DFT results

Within r²SCAN on r²SCAN+rVV10 geometries, a free-standing (100) slab of polar orthorhombic (Pca21) ZrO2 with 6 cation layers (polar axis c, 1×2 cell, bare, doped with 1 La for Zr and 1 F for O per 51 Å² cell, dopants in the middle layers) (remark: not checked against measurements) is found to have a solution energy (taking up hexagonal La2O3 and HF and giving off monoclinic ZrO2 and H2O) of -0.304 eV per La and a magnitude of the change on doping in the vacuum-level step of 0.28 eV.
a T-phase (P42/nmc) HfO2 (101) film with 6 layers of metal ions and vacuum on both sides (indexed on a 3.6 × 3.6 × 5.2 Å cell, with 2 H2O taken up on each face, doped with 1 La for Hf and 1 interstitial H per 45 Å² cell, dopants in the second cation layer at the face with the lower vacuum level before doping) was studied in r²SCAN+rVV10 (remark: not checked against measurements; the doped film is only metastable), where its solution energy (taking up hexagonal La2O3 and H2O and giving off monoclinic HfO2) equals -0.190 eV per La.
Within PBEsol on r²SCAN+rVV10 geometries, a freestanding AlN thin film with (10-10) orientation and 6 cation layers derived from the wurtzite structure (P63mc) (bare 3×2 supercell of 92 Å² with 1 La substituting for Al, dopants in the surface cation layer) (remark: not checked against measurements) is found to have a solution energy (taking up rock-salt LaN and giving off wurtzite AlN) of -1.229 eV per La and a change on doping in the vacuum-level step (face near the dopants minus far face) of -1.04 eV.
a substrate-free Hf0.5Zr0.5O2 film 6 cation layers thick, cut parallel to the (111) plane of the monoclinic P21/c crystal (Hf and Zr in alternate planes, bare, doped with 1 La for Hf and 1 interstitial H per 49 Å² cell, dopants in the second cation layer) was studied in LDA on r²SCAN+rVV10 geometries (remark: not checked against measurements), where its solution energy (taking up hexagonal La2O3 and H2O and giving off monoclinic HfO2) equals -0.396 eV per La and its change on doping in the vacuum-level step (face near the dopants minus far face) equals -0.02 eV.
Within one-shot HSE06 on r²SCAN+rVV10 orbitals and geometries, a freestanding (111) film of cubic-phase CeO2 (fluorite, space group Fm-3m) with a thickness of 6 cation layers ((1×2) slab cell, clean, 2 La-for-Ce substitution and 1 V_O per 102 Å² surface unit cell, dopants in the surface cation plane) (remark: not checked against measurements) is found to have a solution energy (taking up hexagonal La2O3 and giving off fluorite CeO2) of -0.558 eV per La.